Compound, Symmetry, Case, Functional, Remark, Result
Li₂MnSnSe₄, #82, -3% biaxial strain in the (001) plane, PBEsol+DMFT, -, maximum dynamically screened moment of a d shell in the paramagnetic state 4.803 Bohr magnetons; maximum equal-time d-shell moment 4.824 Bohr magnetons
ScSnO2, C2/m, -, HSE06, -, V/N 14.8 Å³/atom
rocksaline MgMoN₂, -, +1% uniaxial strain along [0001], AM05, without LO-TO splitting, highest optical phonon frequency at Γ 775 1/cm
TaNbP₄, #1, -, r2SCAN, -, highest zone-center phonon frequency of the computed cell 446.6 1/cm